DFT results

Task: estimate the rev-vdW-DF2 result for an ordered monolayer of the thiol C10H5F17S (R-SH → RS* + ½ H2, R = 1H,1H,2H,2H-perfluorodecyl) on bare Mo(110) (3.58 molecules per nm², 1 per cell) (remark: this kind of calculation missed its lab check; such changes were mostly too negative).
Answer: work function shift ΔΦ on coating -0.05 eV

Task: estimate the BEEF-vdW on rev-vdW-DF2 geometries result for an ordered monolayer of the phosphonic acid C12H24F3O3P (R-PO(OH)2 → RPO3H* + H*, R = 12,12,12-trifluorododecyl, H* on a surface anion) on α-Al₂O₃ (surface orientation (0001), no adsorbates) (packing density 3.83 molecules/nm², 3 per supercell) (remark: this kind of calculation missed its lab check; such changes were mostly too negative; includes a rearrangement of the surface).
Answer: work function shift ΔΦ on coating (vacuum-level step, excluding band bending) 0.62 eV

Q: What does r2SCAN+rVV10 on rev-vdW-DF2 geometries give for an ordered monolayer of the carboxylic acid C7H6O2 (R-COOH → RCOO* + ½ H2, R = phenyl) on bare (111)-oriented copper surface (packing density 3.64 molecules/nm², 1 per supercell) (remark: this kind of calculation missed its lab check; such changes were mostly too negative)?
A: The work function shift ΔΦ on coating is -1.16 eV.

Q: What does BEEF-vdW on rev-vdW-DF2 geometries give for an ordered monolayer of the alcohol C12H26O (R-OH → RO* + ½ H2, R = dodecyl) on bare W(110) (4.04 molecules per nm², 2 per cell) (remark: this kind of calculation missed its lab check; such changes were mostly too negative)?
A: The work function shift ΔΦ on coating is -2.25 eV.

Q: What does BEEF-vdW on rev-vdW-DF2 geometries give for an ordered monolayer of the thiol C10H5F17S (R-SH → RS* + H*, R = 1H,1H,2H,2H-perfluorodecyl, H* on a surface anion) on pristine (001) facet of monoclinic-phase HfO₂ (packing density 1.9 molecules/nm², 1 per supercell) (remark: this kind of calculation missed its lab check; such changes were mostly too negative)?
A: The work function shift ΔΦ on coating (vacuum-level step, excluding band bending) is -0.24 eV.

Task: estimate the rev-vdW-DF2 result for an ordered monolayer of the thiol C10H5F17S (R-SH → RS* + ½ H2, R = 1H,1H,2H,2H-perfluorodecyl) on bare (0001)-oriented ruthenium surface (packing density 2.65 molecules/nm², 1 per supercell) (remark: this kind of calculation missed its lab check; such changes were mostly too negative).
Answer: work function shift ΔΦ on coating -1.03 eV

Q: What does optB88-vdW on rev-vdW-DF2 geometries give for an ordered monolayer of the thiol C4H10S (R-SH → RS* + H*, R = butyl, H* on a surface anion) on bare rutile TiO2(110) (5.23 molecules per nm², 2 per cell) (remark: this kind of calculation missed its lab check; sensitive to the slab's thickness; such changes were mostly too negative; not every molecule is bonded to the surface; protons moved, so the layer isn't quite the equation's product)?
A: The work function shift ΔΦ on coating (vacuum-level step, excluding band bending) is -0.97 eV.

Q: What does r2SCAN+rVV10 on rev-vdW-DF2 geometries give for an ordered monolayer of the phosphonic acid C7H9O3P (R-PO(OH)2 → RPO3H* + H*, R = benzyl, H* on a surface anion) on bare Cu2O(111) (4.84 molecules per nm², 3 per cell) (remark: this kind of calculation missed its lab check; such changes were mostly too negative; a non-stoichiometric surface may be more stable; not every molecule is bonded to the surface; protons moved, so the layer isn't quite the equation's product; includes a rearrangement of the surface)?
A: The work function shift ΔΦ on coating (vacuum-level step, excluding band bending) is -0.94 eV.

Task: estimate the BEEF-vdW on rev-vdW-DF2 geometries result for an ordered monolayer of the phosphonic acid C8H19O3P (R-PO(OH)2 → RPO3H* + ½ H2, R = octyl) on bare Au(111) (3.43 molecules per nm², 1 per cell) (remark: this kind of calculation missed its lab check; such changes were mostly too negative; without the herringbone reconstruction).
Answer: work function shift ΔΦ on coating -0.60 eV